Computed values

* amorphous InGaZnO4, Ga atom (bonded to 5 O; 3.36 Å from the defect) at interstitial H (charge -1; as H on metal; nearest metals In at 1.8 Å, In at 1.8 Å, Ga at 2.7 Å, Ga at 3.1 Å and In at 3.2 Å): r²SCAN (remark: not checked against measurements; a learned potential made the glass; usually not the lowest form at this charge; without the cell's charged background, about 0.2 eV higher per unit of positive charge; with the core hole its sign may differ) initial-state Ga 1s binding-energy shift (relative to its element's mean in the defect-free film) 0.15 eV, initial-state Ga 1s binding-energy shift (relative to the same atom without the defect) -0.01 eV